Simulation summary

crystal & case & functional & remark & energy relative to 0.875 perovskite BaTiO3 + 0.125 perovskite CaHfO3 [meV per formula unit] \\
\hline
(Ca, Hf) co-substituted perovskite BaTiO3 (1 Ca on Ba sites and 1 Hf on Ti sites per 8 formula units) & disorder modeled by one quasirandom supercell at zero stress & DFT (LDA) & not checked against measurements & 69.8 \\